DFT results

Task: estimate the r2SCAN meta-GGA result for Ag1 Ba1 P1 (I41md) (remark: without LO-TO splitting).
Answer: highest phonon wavenumber at q = 0 (without LO–TO splitting) 273 cm-1

Q: What does GFN1-xTB (tight binding) give for ordered Sn0.875Si0.125 (I-42m) (remark: doubtful; without LO-TO splitting)?
A: The highest phonon wavenumber at q = 0 (without LO–TO splitting) is 435 cm-1.